We ran HSE on FePd2Zn (I4/mmm) (spins up-up-down-down) and found that its density of states within about 0.4 eV of the Fermi level is 0.239 states/eV per atom and its largest spin moment on one atom is 3.489 μB.
We ran HSE06+D3 on C$_{18}$H$_{10}$Cl$_2$O$_2$Se$_2$ (P-1) (at 1 GPa) (remark: doubtful) and found that its mean electron mass is 4.63 electron masses.
When FeIrMn$_4$Ta$_2$ (Pm) is calculated with HSE (remark: not the ground state), the density of states within about 0.2 eV of the Fermi level is 0.413 states/eV per atom, the spin polarisation near the Fermi level is -27.63 % and the largest spin moment on one atom is 3.620 μB.
When Al$_4$CuNi$_5$ (P4/mmm) (on the lattice of Ni5CuGa4) is calculated with vdW-DF-cx, the density of states within about 0.2 eV of the Fermi level is 0.466 states/eV per atom.
We ran HSE on Ti4IrNi3 (R-3m) (+1.6% biaxial strain in the (0001) plane, other dimensions held) and found that its density of states within about 0.2 eV of the Fermi level is 0.759 states/eV per atom, its energy relative to the unstrained cell is 8.974 meV/atom and its mean in-plane stress, positive in tension is 6.273 GPa.
When BrC$_5$F$_2$I$_2$N (P2$_1$/c) (on the lattice of C5H2BrI2N) is calculated with rVV10, the mean distance to the nearest neighbour is 1.542 Å and the mean distance from the F site to its first shell of neighbours is 1.348 Å.
When NbO$_4$Rb$_3$ (I-42m) is calculated with SevenNet-l3i5+D3(BJ) (machine-learned potential), the elastic constant C44 is 8.59 GPa, the Poisson's ratio (Hill average) is 0.405, the longitudinal speed of sound in a polycrystal is 3.522 km/s, the transverse speed of sound in a polycrystal is 1.409 km/s and the elastic Debye temperature is 164.1 K.
When CdNa$_2$STe (P3m1) is calculated with GGA-PBEsol, the hole mass (harmonic mean over directions) is 0.325 m_e.